{"compound": "bismuth copper iridium oxide (BiCuIrO6)", "space_group": "Pc, monoclinic", "method": "r²SCAN+U", "Vzz at the Ir nucleus [×10²¹ V/m²]": 15.3, "quadrupole asymmetry parameter for iridium": 0.72, "magnitude of the Ir quadrupole coupling constant [MHz]": 302, "highest-frequency Ir NQR line [MHz]": 163}
{"compound": "1T'-MoTe2", "method": "r²SCAN with spin–orbit coupling", "remark": "The undoped crystal's own electrons and holes change the coefficient by 10 μV/K or more up to 10²⁰ per cm³ at 300 K, up to 10²¹ at 600 K and up to 10²¹ at 900 K, and the second set's often at heavier doping and lower temperature too. Those values, of which some even have their sign reversed, hang on the overlap, and on giving electrons and holes the same relaxation time. r2SCAN can close a real gap", "S (undoped, second-best conducting axis, 300 K) [μV/K]": -9}
{"compound": "ordered Ge0.75Si0.25O2", "space_group": "P3221, trigonal", "system": "Sb-on-Ge substitution (Sb_Ge), Wyckoff position 3a (0.27, 0, 2/3), under the growth conditions most favorable to the defect", "method": "r²SCAN with HSE06 band edges", "formation energy at the VBM for charge state +1 [eV]": -1.88, "formation energy at the VBM for charge state 0 [eV]": 1.93, "formation energy at the VBM for charge state -1 [eV]": 5.84}
{"compound": "SrPdAu4In", "space_group": "I-4m2", "system": "197Au Mössbauer spectrum", "method": "r2SCAN", "Mössbauer quadrupole splitting of gold [mm/s]": -2.09, "Vzz at the Au nucleus [×10²¹ V/m²]": -18.3, "quadrupole asymmetry parameter for gold": 0.70}
{"compound": "cobalt iron germanide (Co2FeGe)", "space_group": "P4/mmm, tetragonal", "method": "r²SCAN with spin–orbit coupling", "Fe orbital moment for magnetization along the c axis [μB]": 0.052, "orbital moment per Fe atom (M ∥ a) [μB]": 0.047}
{"compound": "ZrCl3", "space_group": "C2/m", "method": "r²SCAN+rVV10", "Young's modulus E [GPa]": 27.7}
{"compound": "SeS", "space_group": "P212121", "method": "r²SCAN+rVV10 and r²SCAN", "hole-polaron mass m_pol [m₀]": 1.5}
{"compound": "Sc4Rh3Au intermetallic", "space_group": "P4/mmm, tetragonal", "method": "r2SCAN", "Vzz at the Au nucleus [×10²¹ V/m²]": 1.11, "quadrupole asymmetry parameter for gold": 0.00, "magnitude of the Au quadrupole coupling constant [MHz]": 14.6, "highest-frequency Au NQR line [MHz]": 7.32}